Calculated properties

- tetragonal lithium silver aluminum selenide LiAgAl<sub>2</sub>Se<sub>4</sub> in No. 82: r2SCAN a 5.940 Å, unit cell dimension c 10.84 Å
- HfZr5C5 in P-1, neutral N interstitial, 33-atom cell, from the pure elements: HSE06 (remark: doubtful: it includes the strain energy of another functional's geometry) defect formation energy -4.42 eV